At the DFT-r2SCAN level, monoclinic Nb₂Y₅O₁₂ (space group C2/m, #12) shows a bulk modulus of 161 GPa.
According to DFT-r2SCAN, orthorhombic CuPtIrZr (space group Pmmm, #47) has a bulk modulus of 220 GPa.
According to DFT-r2SCAN, tetragonal GaRh₄Y₂Ge₃ (space group P4̄m2, #115) has a bulk modulus of 151 GPa.
According to DFT-r2SCAN, tetragonal AlVHf₂ (space group P4/mmm, #123) has a bulk modulus of 122 GPa.